* the gas-phase reaction Al(CH2CHCH2)(CH3)2 → Al(CH2CHCH)(CH3) + CH4: PBE0-D3(BJ) (remark: the same calculation in ωB97M-V missed its lab check on main-group barriers) Eyring activation enthalpy at 298 K (single step) 195.3 kJ mol⁻¹, entropy of activation at 298 K and 1 bar for a single step -12 J/(mol K)
* CH₃CHCHC* dissociation to CH₂CHCHC* + H* at the (111) surface of iridium: r²SCAN+rVV10//rev-vdW-DF2 (remark: the same calculation in rev-vdW-DF2 missed its lab check) activation energy from the adsorbed reactant 0.61 eV
* the aqueous cleavage of the Si-N bond of Si(NH2)F2-N(SiH3)2 (a cluster model of silicon nitride) by F⁻, 3 further explicit waters, etchant at 1 mol/L, associative path: B3LYP-D4/C-PCM (remark: this method missed its lab check; probably overstates the barrier, as another protonated group would leave first; ωB97M-V's Si-N barriers are far below those from measured etch rates) Gibbs free energy rise ΔG (25 °C, between the two barrier-defining points of ωB97M-V) 64.4 kJ mol⁻¹
* one Br atom on free-standing monolayer h-BN with a four-atom hole (one N and its three neighbours) whose 6 rim atoms are replaced by O, at the landing position: r²SCAN+rVV10 (remark: within the noise) harmonic wavenumber ν̃ of the highest-frequency guest mode (rigid membrane) 62 1/cm, 2nd highest harmonic vibrational frequency of the guest (sheet fixed) 20 1/cm, harmonic vib. freq. of the guest (3rd highest, fixed host) 7 1/cm
* aqueous conversion of [ReO3Cl(H2O)2] (distorted octahedral, singlet) to [ReO3Cl] (tetrahedral, singlet), water gained or lost referenced to the liquid: LC-ωPBE-D3(BJ)/SMD//B3LYP-D4 with no outer waters (remark: not checked against measurements) ΔG⦵ at 25 °C -3.4 kJ mol⁻¹
* HfO₂/nitrided SiO₂/Si(001), O atom (bonded to 2 Si at 1.63 to 1.64 Å with an angle of 134°; 2.7 Å into the amorphous SiO2 from the SiO2/HfO2 interface nearest the channel's upper face) in a stack: HSE06 (remark: one small model of the interface) O IAO charge (ground state) -0.90 e
* gas-phase reaction ZrCl3(NSi2H6) → ZrCl3 + NSi2H6, NSi2H6: disilylamido: a collision-limit estimate on ωB97M(2)//PBE0-D3(BJ) (remark: not checked against measurements) upper-limit estimate of log10(k_∞ / s⁻¹) at T = 200 °C -30.8, upper-limit estimate of log10(k_∞ / s⁻¹) at T = 300 °C -22.0, upper-limit estimate of log10(k_∞ / s⁻¹) at T = 400 °C -15.9
* Ga₂O₃ (amorphous), O atom (bonded to 3 Ga at 1.81 to 2.02 Å), quenched structure 1, no defects: r²SCAN with semicore states (remark: such values missed their lab check; a learned potential made the glass) electric quadrupole coupling constant C_Q of the O-17 nucleus 5.34 MHz